First-principles data

Zn2HgS3, thin (11-20)-oriented layer, about 8 Å thick (on the ordered crystal's own axes), with Se for the outermost S by r2SCAN -> calculated VBM–CBM gap 1.97 eV
ZnCu2I4(101) surface (I-42m, no. 121), 21.3 Å film by HSE06 -> EA 2.98 eV
GaZnBa (P63/mmc, no. 194) by r2SCAN+SOC -> E_f -0.37 eV atom⁻¹
Sr3Si2As4(001) surface (C2/c, no. 15), 9.3 Å film by HSE06 -> calculated VBM–CBM gap 1.64 eV